- barium vanadium fluoride BaV2F6 (space group P-31m), (10-11)-oriented surface, 14.3 Å film: PBEsol (remark: not the ground state) electron affinity 2.02 eV
- M-type terbium tantalate, (010)-oriented surface, 10.9 Å film: r2SCAN (remark: doubtful: the cell isn't fully relaxed) electron affinity 4.87 eV
- YPSe4 (space group P-1), ultrathin sheet, 1 layer: HLE17 electron affinity 5.66 eV
- Zn2BeSe2Te (space group P3m1), (11-20)-oriented surface, 4.0 Å film: HSE06 electron affinity 2.76 eV